Simulation summary

According to r²SCAN, N at the S position (N_S) in molybdenite (molybdenum disulfide) (P6_3/mmc, no. 194) (overall spin moment 1 μB when the defect charge is 0, 0 μB when it is -1) (remark: depends on the cell's size; such barriers missed their lab check, and real ones can be far lower) has a Marcus activation energy for hole capture by the defect in charge state -1 of 0.19 eV.
According to DD-r2SCAN, a vacancy of Si next to interstitial H in alpha-quartz SiO2 (P3221) (net spin 1 μB at charge 0 and 0 μB at charge -1, in a metastable form at charge -1) (remark: other motions may carry the capture; one vibration describes it poorly; such barriers missed their lab check, and real ones can be far lower) has a nonradiative electron capture barrier in the Marcus approximation, charge state 0 before capture of 0.63 eV.
According to r²SCAN, Be at the Ga position complexed with Zn at the Ga position (Be_Ga–Zn_Ga) in gallium nitride (overall spin moment 1 μB when the defect charge is -1, 0 μB when it is -2) (remark: the pair isn't bound at some charges; from an extrapolated curve; such barriers missed their lab check, and real ones can be far lower) has a nonradiative electron capture barrier in the Marcus approximation, charge state -1 before capture of 1.72 eV, a classical barrier for hole capture at charge state -2 (configuration-coordinate diagram) of 0.22 eV and a Marcus activation energy for hole capture by the defect in charge state -2 of 0.14 eV.
According to HISS, Ag at the Zn position (Ag_Zn) in zinc blende ZnS (overall spin moment 2 μB when the defect charge is +1, 1 μB when it is 0) (remark: from an extrapolated curve; such barriers missed their lab check, and real ones can be far lower) has a Marcus activation energy for hole capture by the defect in charge state 0 of 0.03 eV.
At the HSE06 level, an O monovacancy (V_O) in tetragonal tin monoxide (overall spin moment 1 μB when the defect charge is +1, 0 μB when it is 0) (remark: one charge is never the lowest (negative U); from an extrapolated curve; such barriers missed their lab check, and real ones can be far lower) shows a nonradiative electron capture barrier in the Marcus approximation, charge state +1 before capture of 0.00 eV and a Marcus activation energy for hole capture by the defect in charge state 0 of 0.04 eV.
According to DD-r2SCAN, an oxygen divacancy (V_O–V_O) in HZO (Pc, no. 7) (O sites coordinated by 2 Hf + 1 Zr (mean bond 2.11 Å) and by 2 Hf + 2 Zr (mean bond 2.19 Å), magnetic moment 0 μB for q = +2 and 1 μB for q = +1) (remark: a lower electronic state was found; the host also self-traps holes; such barriers missed their lab check, and real ones can be far lower) has a Marcus activation energy for hole capture by the defect in charge state +1 of 1.77 eV.
According to HISS, Bi on Ga's site in β-Ga2O3 (C2/m) (on the Ga site with 6 O neighbours at a mean 2.00 Å, net spin 0 μB at charge +2 and 1 μB at charge +1) (remark: such barriers missed their lab check, and real ones can be far lower) has a nonradiative electron capture barrier in the Marcus approximation, charge state +2 before capture of 0.29 eV.
According to DD-r2SCAN, Os at the Ti position (Os_Ti) in rutile titanium dioxide (overall spin moment 2 μB when the defect charge is +2, 3 μB when it is +1) (remark: depends on the cell's size; the host also self-traps holes; such barriers missed their lab check, and real ones can be far lower) has a Marcus activation energy for hole capture by the defect in charge state +1 of 0.07 eV.